Calculated properties

r²SCAN molecular dynamics gives the recoil ejection of H from the surface of fluorinated monoclinic HfO2(001), with 7.6 bridging F per nm², then modified (added HF: 0.9 per nm²) (1.06 nm² slab at 0 K, H launched at 5.681 eV along the outward normal from 0.04 Å below the top atom, 1 bond to substrate O, single run) a displacement of H along the outward surface normal after 1.79 fs of 0.53 Å, a displacement of H along the outward surface normal after 4.52 fs of 1.04 Å, a displacement of H along the outward surface normal after 9.25 fs of 1.54 Å and a displacement of H along the outward surface normal after 16.17 fs of 2.04 Å.